{"formula": "PbZn2SnSe4", "sg": "Pmmm", "xc": "PET-OMat-S (machine-learned potential)", "remark": "without LO-TO splitting", "maximum zone-center phonon frequency (no LO-TO splitting) [cm⁻¹]": 164}
{"formula": "ScAg₅", "sg": "C2/m, no. 12", "xc": "GGA-PBEsol", "remark": "without LO-TO splitting", "maximum zone-center phonon frequency (no LO-TO splitting) [cm⁻¹]": 211}